Computed values

Task: estimate the r²SCAN, with a core hole result for NiCu2Zn (P4/mmm) (element: Ni).
Answer: average Ni 2p3/2 binding energy (core-hole method) 852.12 eV and span of 2p3/2 XPS binding energies over all nickel sites 0.00 eV

Q: What does r²SCAN, with a core hole give for Li2NiSb (F-43m)?
A: The average Ni 2p3/2 binding energy (core-hole method) is 851.93 eV and the span of 2p3/2 XPS binding energies over all nickel sites is 0.00 eV.